cubic Rb2PrNpO6 [Fm-3m] by DFT-r2SCAN → Np–O nearest-neighbor distance 2.02 Å, Pr–O nearest-neighbor distance 2.39 Å, Rb–O nearest-neighbor distance 3.12 Å
1T-VSeS [P3m1] by r2SCAN+rVV10 → V–S nearest-neighbor distance 2.35 Å, V–Se nearest-neighbor distance 2.50 Å
C38H16Cl8O4S4 [P-1] by r2SCAN+rVV10 → C–H nearest-neighbor distance 1.08 Å, C–O nearest-neighbor distance 1.22 Å, first-neighbor distance r(C–C) 1.34 Å, C–Cl nearest-neighbor distance 1.70 Å, C–S nearest-neighbor distance 1.72 Å
orthorhombic Mn4Fe3Al [Immm] by DFT-r2SCAN → first-neighbor distance r(Fe–Fe) 2.46 Å, Mn–Al nearest-neighbor distance 2.55 Å, first-neighbor distance r(Mn–Mn) 2.55 Å
trigonal Mg4Pd3Pt2 [P-3m1] by DFT-r2SCAN → Mg–Pd nearest-neighbor distance 2.68 Å, Mg–Pt nearest-neighbor distance 2.70 Å
GdPuMn2As2O2 [P4mm] by DFT-r2SCAN → Gd–O nearest-neighbor distance 2.28 Å, Pu–O nearest-neighbor distance 2.34 Å, Mn–As nearest-neighbor distance 2.52 Å
trigonal Mn2PtO6 [P321] by r2SCAN+U → Mn–O nearest-neighbor distance 1.90 Å, Pt–O nearest-neighbor distance 1.97 Å
orthorhombic CsCuO [Cmcm] by r2SCAN+rVV10 → Cu–O nearest-neighbor distance 1.81 Å, Cs–O nearest-neighbor distance 3.03 Å